{"compound": "shorted thin-film capacitor of wurtzite-structured Al0.67Sc0.33N(0001) with Ti-terminated TiN(111) as top and bottom electrodes", "system": "8 cation planes thick, ordered alloy with zigzag chains of the rarer cation, rock-salt TiN strained to fit the film, abrupt single-domain model, with Sc in place of all the outermost cations at its top interface, polarized away from the top interface", "method": "LDA on r2SCAN+rVV10 geometries", "remark": "the same calculation in HSE06 missed its lab check; the electrode is strained by up to 5.6%; carriers spilled into the film in r2SCAN+rVV10, so barriers and fields reflect a pinned band edge, not the interface", "electron injection barrier at the electrode from which the polarization points away [eV]": -0.59, "Schottky barrier for electrons ΦBn (P toward the contact) [eV]": 1.58, "depth of the valence-band maximum below the electrode Fermi level (P away from the interface) [eV]": 3.61, "EF − EV at the interface that the polarisation points towards [eV]": 1.44}
{"compound": "α-aluminium oxide", "space_group": "R-3c", "system": "Ag substitutional on Al (AgAl), μ_tot(q = +2) = 0 μB, μ_tot(q = +1) = 1 μB", "method": "HSE", "(+2/+1) charge transition level above the VBM [eV]": 0.77, "(+2/+1) charge transition level below the CBM [eV]": 7.34}
{"compound": "SiH2CH3 adsorbed on Si-terminated CoSi2(111) precovered with 5.4 Co per nm²", "system": "1.12 nm² cell", "method": "rev-vdW-DF2", "intramolecular Si–H bond length of the adsorbed species [Å]": 1.69}
{"compound": "magnesia", "space_group": "Fm-3m", "system": "Sc–Sc complex (ScMg–ScMg), charge 0, spin 1, about D2h symmetry, nucleus: O with 6 Mg at 2.08 to 2.11 Å, 4.67 Å from the atom with the most spin, mean of 4 alike", "method": "DD-PBE0 on HSE06 geometries", "isotropic hyperfine interaction with the oxygen-17 nucleus [MHz]": -0.37, "anisotropic part b of the ¹⁷O hyperfine interaction (A∥ = a_iso + 2b) [MHz]": -0.12, "e²qQ/h for ¹⁷O [MHz]": 0.16, "Voronoi spin population of the atom [electrons]": 0.001}